crystal  symmetry  system  functional  remark  result
the gas-phase dissociative ionization e⁻ + LaCl2(OtBu) → LaCl2 + OtBu⁺ (rearranged) + 2 e⁻  -  -  B2GP-PLYP-D3(BJ)//ωB97X-D3(BJ)  not checked against measurements  thermochemical onset at 0 K 10.93 eV
bare c(4×4)β-reconstructed AlAs(001) surface  -  reaction H2(g) → H* + H* (dissociative adsorption) at the two atoms of one dimer (bare As and bare As), the dimer is the middle one of its block, 1.28 nm² cell  rev-vdW-DF2//r2SCAN+rVV10  r2SCAN+rVV10 missed its lab check on barriers  activation energy from the adsorbed state 2.07 eV; transition-state energy relative to the separated reactants 2.04 eV
rutile SnO2  P42/mnm  Cr on Sn's site, in its lowest form at each charge  DD-r2SCAN  the supercell may bias an open shell's anisotropy; not checked against measurements  dE_f/dε for biaxial strain in the (001) plane, tension positive, q = 0 127 meV/%; strain derivative of the defect formation energy under uniaxial tension along [100], charge state 0 25 meV/%
hydrogenated amorphous silicon carbonitride (SiCN:H) with 21% H (modelled as Si46N32C26H28)  -  reaction Si-H + HCl → Si-Cl + H2 of one molecule with one Si-H bond, at one 1.5 Å bond picked as typical, with the attacked Si bonded to H at 1.50, C at 1.78, C at 1.82 and C at 1.97 Å, and the leaving H to 1 Si  r2SCAN+rVV10  this method missed its lab check on reaction energies; the glass is a bond-switching model; this glass's gap and easiest reactions may be those of defects  reaction free energy ΔG (T = 25 °C, p = 1 bar for each gas, byproduct desorbed into the gas) -0.98 eV; reaction free energy ΔG (T = 400 °C, p = 1 bar for each gas, byproduct desorbed into the gas) -0.88 eV; reaction free energy ΔG (T = 900 °C, p = 1 bar for each gas, byproduct desorbed into the gas) -0.78 eV
p(2×2) asymmetric-dimer model of clean Si(100)  -  one impact of a neutral 25 eV Ar atom, incident at 55° from the normal, on a line that passes 0.80 Å from Si at the top and 1.31 Å from Si 1.4 Å below the top, slab at 0 K, depths below the host's highest atom, negative above it  r2SCAN molecular dynamics  one trajectory, not a mean  lattice kinetic energy of the slab at time 537.3 fs 4.02 eV
antipolar orthorhombic (Pbca) HfO2 with La on 6.25% of the cation sites and compensating vacancies on 1.56% of the O sites  -  clamped to the polar phase's (001) plane at -3% biaxial strain, in its own lowest orientation, one quasi-random Hf30La2O63 cell  LDA  not checked against measurements  shortest cell edge in the pseudocubic setting 4.853 Å; intermediate-length cell edge in the pseudocubic setting 5.055 Å; longest pseudocubic lattice constant 5.255 Å
sixfold-coordinated site on the α-AlF3 (01-12) surface  -  reaction Al* + 3 F* + Hacnac(g) → Al vacancy + AlF2(acnac)(g) + HF(g) (acnac = 4-iminopent-2-en-2-olate) at a top Al atom (originally bonded to 6 F), 1.92 nm² cell  ωB97M-V//r2SCAN+rVV10  r2SCAN+rVV10 missed its lab check on which materials etch  overall ΔE per removed atom 4.45 eV
hydroxylated anatase TiO2(001) surface (4.7 terminal OH/nm²)  -  In atom (bonded to 3 C, and to O of the surface) of intact adsorbed InMe3, coverage 0.78 per nm²  r2SCAN+rVV10  the real surface's full reconstruction is left out  shortest In-C bond distance 2.18 Å; largest bonded In–C distance 2.19 Å; adsorbate–surface In–O bond length 2.35 Å; vertical offset Δz from the highest non-H atom of the pre-adsorption surface 2.2 Å
Sb2Te3  -  Te knock-on, tetradymite structure, bonded to 3 Sb, 140-atom cell at 0 K, at r2SCAN+rVV10's lattice, kicked along [-0.48 1 -0.52 -0.01], 46° from pointing at a bonded neighbour, on a line that passes 0.2 Å from the Te atom 4.3 Å ahead, one trajectory after a recoil of 14.3 eV  r²SCAN  not checked against measurements  E_stored (relaxed defect configuration) 3.42 eV
PtAl2  Fm-3m  Cl trapped at a vacancy of Pt  r2SCAN+rVV10 on rescaled r2SCAN geometries  not checked against measurements; the lowest interstitial has a host atom off its site, which may take a high barrier to reach; in the undisturbed crystal it would dissolve less, bind to vacancies much more strongly and perhaps move faster  log10 of the vacancy-to-host-atom ratio at which half of the chlorine is trapped at 100 °C -29.0; log10 of the vacancy-to-host-atom ratio at which half of the chlorine is trapped at 400 °C -16.1; log10 of the vacancy-to-host-atom ratio at which half of the chlorine is trapped at 800 °C -10.2
amorphous-phase Ga2O3  -  O atom (bonded to 3 Ga at 1.82 to 2.13 Å), defect-free, quenched sample 8  r²SCAN  such values missed their lab check; a learned potential made the glass  C_Q (e²qQ/h) of ¹⁷O 6.20 MHz; quadrupole asymmetry parameter η 0.47
dissociation of adsorbed H2O2 into 2 adsorbed OH on Mo(110) at a Cp precoverage of 2.3 nm⁻²  -  1.75 nm² cell  RPBE//rev-vdW-DF2  no saddle, as the path falls straight to the products; a reactant or product has no intact minimum  proposed-path peak energy vs. separately adsorbed products 4.57 eV; peak energy of the proposed reaction pathway with respect to the gaseous reactant -0.12 eV
NbN  Fm-3m, no. 225  in biaxial tension in (110), equal strains in the plane, free along its normal  r²SCAN  in r2SCAN the structure is unstable, or nearly so, even before it's strained  Nb-N bond length (most elongated bond) under a biaxial strain of 18% 2.603 Å; Nb-N bond length (most elongated bond) under a biaxial strain of 20% 2.647 Å; Nb-N bond length (most elongated bond) under a biaxial strain of 22% 2.691 Å; Nb-N bond length (most elongated bond) under a biaxial strain of 24% 2.735 Å; Nb-N bond length (most elongated bond) under a biaxial strain of 26% 2.779 Å; Nb-N bond length (most elongated bond) under a biaxial strain of 28% 2.823 Å
IrSi  Pnma  dissolved Au, rich limits set by the pure elements or spontaneous vacancies, ignoring other compounds  r²SCAN  not checked against measurements  equilibrium activation energy for diffusion by the interstitial mechanism, relative to its most stable site (Ir-rich limit) 3.18 eV; equilibrium activation energy for diffusion by the interstitial mechanism, relative to its most stable site (Si-rich limit) 4.64 eV
gaseous MoCp(OH)  -  name: (cyclopentadienyl)(hydroxo)molybdenum  binary-encounter-Bethe (BEB) theory on G0W0 levels//ωB97X-D3(BJ)  not checked against measurements  peak value of the total electron ionisation cross-section Q_ion 21.5 Å²; peak position of the electron-impact ionization cross section 70 eV
H-covered AlN(000-1)  -  neutral Sb atom on N's site, H on three top atoms in four, 1.00 nm² cell  HSE06-D3(BJ)//r2SCAN+rVV10  includes a rearrangement of the surface; its k-points omit Γ, so the gap may be too wide  theoretical gap of the thin slab with its surface states (with Sb in the top atomic layer (a covered site)) 3.42 eV; highest occupied level of the slab (with Sb in the top atomic layer (a covered site), relative to vacuum) -4.51 eV; lowest unoccupied level of the slab (with Sb in the top atomic layer (a covered site), relative to vacuum) -1.09 eV; theoretical gap of the thin slab with its surface states (with Sb in the top atomic layer (a threefold site)) 3.75 eV; highest occupied level of the slab (with Sb in the top atomic layer (a threefold site), relative to vacuum) -4.78 eV; lowest unoccupied level of the slab (with Sb in the top atomic layer (a threefold site), relative to vacuum) -1.04 eV